DFT results

| Crystal | System | Functional | Remark | log₁₀ of the equilibrium fractional surface coverage of the undissociated molecule at 250 °C, reactions excluded |
|---|---|---|---|---|
| methylated a-SiO$_{2}$ (SiOCH model) with 2.8 Si-CH$_{3}$ and 1.4 OH per nm² | (1-ethyl-1,4-cyclohexadiene)(ethylbenzene)ruthenium adsorbed on a full inhibitor layer of bis(dimethylamino)dimethylsilane (bound by SiMe2(NMe2)2 + H* → SiC4H12N* + C2H7N; 0.7 per nm²), in-plane cell area 1.45 nm², pressure of the gas 10 Pa | transition-state theory on r2SCAN+rVV10 | not checked against measurements; one patch of a glass that a learned potential made; the slab may have a lower form; with estimated vibrations | -9.1 |